DFT results

| formula | space group | system | method | remark | E_f [eV] |
|---|---|---|---|---|---|
| Pt2CaB2C | I4/mmm, No. 139 | neutral vacancy on the B sublattice (VB), 30-atom simulation cell, with respect to the elemental phases | revTPSS | doubtful: it includes the strain energy of another functional's geometry | 2.99 |
| TaCrGaC | P-6m2 | neutral H interstitial, 32-atom cell, from the pure elements | r²SCAN+rVV10 | doubtful: it includes the strain energy of another functional's geometry | 0.41 |
| Co4RhTi | F-43m, No. 216 | neutral vacancy on the Co sublattice (VCo), 24-atom simulation cell, with respect to the elemental phases | optPBE-vdW | doubtful | 1.09 |
| Ag5Pt7 | C2/m, No. 12 | neutral vacancy on the Ag sublattice (VAg) (site 3 of 3), 36-atom supercell, Ag-rich conditions | AM05 | doubtful: it includes the strain energy of another functional's geometry | 1.50 |